Calculated properties

| Compound | Space group | Case | Method | Remark | Result |
|---|---|---|---|---|---|
| reaction of adsorbed Al(CH$_{3}$)$_{2}$ with adsorbed MoO$_{2}$I$_{2}$ to form adsorbed Al(CH$_{3}$)$_{2}$I and MoO$_{2}$I on Mo(321) | - | - | rev-vdW-DF2 | this method missed its lab check; the barrier may be too low, as DFT didn't follow the whole path; only an estimate, as no saddle converged; the top lies below the separated reactants or products | activation barrier from the separately adsorbed reactants 0.20 eV |
| gaseous MgS⁺ | - | doublet, cation of: magnesium monosulfide | ωB97X-D3(BJ) | - | Hirshfeld charge on the Mg atom 1.09 e; Hirshfeld charge on the S atom -0.10 e; Hirshfeld spin population on the Mg atom 0.05; Hirshfeld spin population on the S atom 0.95 |
| wurtzite-structure GaN containing 12.5 at.% strontium and 12.5 at.% titanium relative to total cations | - | fully relaxed, single Ga$_{36}$Sr$_{6}$Ti$_{6}$N$_{48}$ SQS, single domain | HSE06 hybrid DFT | not checked against measurements | elastic constant C11 265 GPa; elastic constant C12 124 GPa; elastic constant C13 100 GPa; elastic constant C33 276 GPa; elastic constant C44 72 GPa |
| underdense amorphous InGaZnO$_{4}$ of density 5.24 g/cm³ | - | O atom (bonded to 1 In, 1 Ga and 1 Zn at 1.81 to 2.10 Å), defect-free, melt-quenched sample 1 | HSE06 on r²SCAN geometries | such values missed their lab check; a learned potential made the glass | quadrupole coupling C_Q of ¹⁷O 5.45 MHz |
| beta-Si$_{3}$N$_{4}$ | - | point defect B$_{\mathrm{N}}$, threefold-axis N site (2c), charge state 0, off-site B configuration, isotropic average | PBEsol (partly with r²SCAN force constants) + T-matrix and Boltzmann transport | the same calculation in r2SCAN missed its lab check; this method makes the pure crystal's conductivity far too high | lattice thermal conductivity at 300 K (1e17 defects/cm³) 163 W/(m K); lattice thermal conductivity at 300 K (1e18 defects/cm³) 162 W/(m K); lattice thermal conductivity at 300 K (1e19 defects/cm³) 152 W/(m K); lattice thermal conductivity at 300 K (1e20 defects/cm³) 107 W/(m K); lattice thermal conductivity at 300 K (1e21 defects/cm³) 50.6 W/(m K) |
| a Si dangling bond (backed by three C) with added OH near the interface of SiO2 on the polar faces of 4H-SiC | - | 0.8 Å into the 4H-SiC from interface 1, the Si face, (0001), of 4H-SiC against SiO2 | HSE06 hybrid DFT | one site in one model; shallow levels aren't counted; a lower structure may be missing | stable charge across the gap of 4H-SiC 0.00 e |
| Si0.5Ge0.5(100)-(2×1), with one H on each dimer atom, after replacing 0.8 H per nm² by Cl | - | reaction H(surface) + 1/2 Cl2(g) → Cl(surface) + 1/2 H2(g), 1.23 nm² cell | rev-vdW-DF2//r²SCAN+rVV10 | r2SCAN+rVV10 missed its lab check on metals; one random arrangement of the alloy | mean reaction energy (from zero up to this coverage) -1.72 eV |
| diamond cubic Si | Fd-3m | Au$_{\mathrm{Si}}$–F$_{\mathrm{i}}$ complex, charge +1, spin 1/2, about Cs symmetry, nucleus: F with 1 Si at 1.62 Å, part of the defect, 3.19 Å from the atom with the most spin | PBEsol on HSE06 geometries | rough, as it's sensitive to the k-mesh; in a test radical the isotropic part was over 25% off the all-electron value | isotropic ¹⁹F hyperfine coupling a -4.21 MHz; axial ¹⁹F hyperfine coupling b (A∥ = a + 2b) 2.11 MHz |
| monoclinic HfO$_{2}$, space group P21/c, doped with aluminum (12.5% of cation sites) and containing 3.12% compensating oxygen vacancies | - | fully relaxed, single Hf$_{28}$Al$_{4}$O$_{62}$ SQS | DFT-LDA | not checked against measurements | shortest edge of the pseudocubic cell 4.981 Å; middle edge of the pseudocubic cell 5.103 Å; longest edge of the pseudocubic cell 5.159 Å |
| ligand-exchange equilibrium [Sn(OH)$_{4}$(H$_{2}$O)$_{2}$] + NH$_{2}$OH ⇌ [Sn(NH$_{2}$OH)(OH)$_{4}$(H$_{2}$O)] + H$_{2}$O in water | - | ligand, in any protonation state: hydroxylamine | r²SCAN-D4/SMD//B3LYP-D4 with 12 explicit outer waters | not checked against measurements, and ωB97M-V/SMD's mean absolute error on binding constants is 1.8 log units | log10 of the equilibrium constant at 25 °C 0.0 |
| the gas-phase dissociative ionization e⁻ + HfO(OH)2 → HfO(OH)⁺ + OH + 2 e⁻ | - | - | PBE0-D3(BJ)//ωB97X-D3(BJ) | not checked against measurements | thermochemical threshold energy at 0 K 12.27 eV |
| the gas-phase dissociation ZnMe2(SMe2) → ZnMe2 + Me2S | - | - | B2GP-PLYP-D3(BJ)//ωB97X-D3(BJ) | not checked against measurements | bond dissociation energy at 0 K 0.23 eV |
| a 3-atom Sn cluster on Cu(100) | - | lowest form found, unreacted with the surface | r²SCAN+rVV10 | this method missed its lab check | binding energy per atom against isolated adatoms (positive if bound) 0.12 eV; energy to detach one atom as an isolated adatom 0.23 eV; binding energy per atom against free atoms (positive if bound) 4.14 eV |
| Ta | Im-3m | free-standing 1.52 nm diameter [100] nanowire, 33 atoms per repeat, 300 K, current along the wire, by projection on atomic spheres | r2SCAN meta-GGA | a slightly lower magnetic state may exist | share of the ballistic conductance (on the undercoordinated atoms) 62.0 % |
| B2 YRh | Pm-3m | after r2SCAN structural relaxation | r²SCAN + Boltzmann transport with a constant relaxation time | this method missed its lab check on Hall coefficients for a constant mean free path; the mean Hall coefficient's sign depends on the scattering that is assumed | ordinary weak-field Hall coefficient at 295 K (negative if electron-like) 1.10 ×10⁻¹⁰ m³/C |
| ordinary oxygen site in the vicinity of the interface of amorphous Al$_{2}$O$_{3}$ on amorphous InGaZnO$_{4}$ | - | 0.4 Å into the amorphous Al2O3 from interface 2, total charge +1, reaction: O-H → H on another O, sought towards the channel's middle | HISS | one path at one site in one model; not checked against measurements | reverse barrier 0.95 eV |